crystal; symmetry; case; theory; result
tetragonal ScTa₄C₄; I4/m; (001) facet; the study of adsorption in HSE06+D4 (starting from r²SCAN's structures); HSE06+D4 adsorption energy of oxygen -2.03 eV
cubic ordered In₀.₇₅Ga₀.₂₅Sb; P-43m; (100) facet; the study of adsorption in HSE06+D4 (starting from r²SCAN+rVV10's structures); "HSE06+D4 adsorption energy of oxygen 0.99 eV; HSE06+D4 adsorption energy of sulfur -0.24 eV; HSE06+D4 adsorption energy difference (O minus S) 1.24 eV"
orthorhombic In₄Al₂S₉; Cmc2₁; (010) facet; the study of adsorption in HSE06+D4 (starting from r²SCAN+rVV10's structures); "HSE06+D4 adsorption energy of oxygen 1.68 eV; OH adsorption energy (HSE06+D4) 1.81 eV; E_ads(O) − E_ads(OH) (HSE06+D4) -0.14 eV"
orthorhombic HgCd₃Te₂Se₂; Pmn2₁; (010) facet; the study of adsorption in HSE06+D4 (starting from r²SCAN+rVV10's structures); "HSE06+D4 adsorption energy of oxygen 2.45 eV; HSE06+D4 adsorption energy of sulfur 0.67 eV; HSE06+D4 adsorption energy difference (O minus S) 1.78 eV"